{"formula": "Li2Sc3AsS4", "sg": "R-3m", "xc": "r2SCAN", "atomic volume [Å3/atom]": 20}
{"formula": "InNbF₈", "sg": "P422", "xc": "r2SCAN+rVV10", "calculated VBM–CBM gap [eV]": 3.9}
{"formula": "NiIn₂GeO₆", "sg": "Pc", "xc": "r2SCAN+U", "largest atomic magnetic moment [Bohr magnetons]": 1.69, "magnetic polarization J [T]": 0.00, "magnetic energy difference ΔE = E_other − E_FM (lowest-energy other order) [meV per magnetic atom]": -1}
{"formula": "Hf₄CrNi₃As₄", "sg": "Pm", "case": "double counting: fixed, bands: pbesol, kelvin: 600", "xc": "PBEsol+DMFT at 600 K with a fixed double counting", "smaller of the magnetic-ion shares of the valence and conduction band edge states in DMFT, taken as 0 when no gap exists or a wide band sets it [%]": 0.00}
{"formula": "GaNbSbO₅", "sg": "P3̄m1", "xc": "r2SCAN+rVV10", "ΔE_f [eV atom⁻¹]": -2.0}
{"formula": "SiAs2Te4", "sg": "R-3m", "xc": "optB86b-vdW", "atomic volume [Å3/atom]": 27}
{"formula": "LiSn₂As₂", "sg": "R3̄m", "xc": "rev-vdW-DF2", "ΔE_f [eV atom⁻¹]": -0.3}
{"formula": "TiNi", "sg": "Pnma", "xc": "r2SCAN", "calculated density [g/cm³]": 6.62, "signed distance to the hull of all other phases (positive above) [meV/atom]": -31, "E_coh per atom [eV atom⁻¹]": 5.07, "DOS(E_F) [per eV per atom]": 0.55, "expt.": "TiNi (high-temperature phase, Pm-3m): density 6.45 g/cm³ (Nitinol, near-equiatomic)"}
{"formula": "Ba₂FeRh₄B₄", "sg": "Fmmm", "xc": "r2SCAN", "calculated density [g/cm³]": 7.91, "signed distance to the hull of all other phases (positive above) [meV/atom]": 148, "E_coh per atom [eV atom⁻¹]": 5.40, "DOS(E_F) [per eV per atom]": 0.16}
{"formula": "Cr₃Ni₃C (1 0 0) surface", "sg": "Fd3̄m", "xc": "r2SCAN", "E_vac − E_F [eV]": 4.0}
{"formula": "K₆Ag₆BrF₂₃", "sg": "Cm", "xc": "r2SCAN", "atomic volume [Å3/atom]": 17}
{"formula": "Cs₂RbK₆P₃", "sg": "P3̄m1", "xc": "LAK", "calculated E_g (direct) [eV]": 1.94, "calculated E_g (with SOC) [eV]": 1.88}
{"formula": "CdMnGeO₄", "sg": "P4₁22", "xc": "r2SCAN+U+rVV10", "atomic volume [Å3/atom]": 12}
{"formula": "Mn₂TiGa", "sg": "Fm3̄m", "xc": "r2SCAN", "K_0 [GPa]": 86}
{"formula": "antiperovskite Mn₃AgN", "sg": "Pm3̄m", "xc": "r2SCAN, by a search for non-collinear orders", "M_tot (noncollinear) [μB per formula unit]": 6.97}
{"formula": "Hf₁₂Re₃Ir₄₉", "sg": "Fm3̄m", "xc": "r2SCAN", "modulus of rigidity (G) [GPa]": 197, "E-modulus [GPa]": 488}
{"formula": "Ti2O3", "sg": "Pbcn", "case": "double counting: following, bands: r2scan, kelvin: 600", "xc": "r2SCAN+DMFT at 600 K", "DMFT fractional weight of one magnetic ion species in the states at the poorer gap edge [%]": 0.00}
{"formula": "Nb₄V₁₂BeB₉", "sg": "P4/mcc", "xc": "r2SCAN", "calculated density [g/cm³]": 6.35, "signed distance to the hull of all other phases (positive above) [meV/atom]": 76, "E_coh per atom [eV atom⁻¹]": 6.06, "DOS(E_F) [per eV per atom]": 0.64}
{"formula": "Be₄NiO₅", "sg": "Pmn2₁", "xc": "r2SCAN+U", "largest atomic magnetic moment [Bohr magnetons]": 1.66, "magnetic polarization J [T]": 0.00, "magnetic energy difference ΔE = E_other − E_FM (lowest-energy other order) [meV per magnetic atom]": -92}
{"formula": "Cu₂ZnO₃", "sg": "F222", "xc": "a test of r2SCAN+U's magnetic order (no splitting calculated)", "remark": "not an altermagnet", "mean AM spin splitting at the HSE06 level [eV]": 0.000}
{"formula": "BeAlAsTe", "sg": "P3m1", "xc": "r2SCAN+rVV10", "K_0 [GPa]": 68}
{"formula": "NiCoMoS₄", "sg": "P3m1", "xc": "r2SCAN+rVV10", "largest atomic magnetic moment [Bohr magnetons]": 1.59, "magnetic polarization J [T]": 0.00, "absolute DOS spin polarization at E_F [%]": 0.00}
{"formula": "Th₂CoNi₉", "sg": "Immm", "xc": "r2SCAN", "calculated density [g/cm³]": 10.57, "signed distance to the hull of all other phases (positive above) [meV/atom]": 7, "E_coh per atom [eV atom⁻¹]": 5.20, "DOS(E_F) [per eV per atom]": 0.74}
{"formula": "ScMg₂Si₂", "sg": "P2₁/c", "xc": "r2SCAN", "calculated density [g/cm³]": 2.51, "E_coh per atom [eV atom⁻¹]": 3.71, "DOS(E_F) [per eV per atom]": 0.272}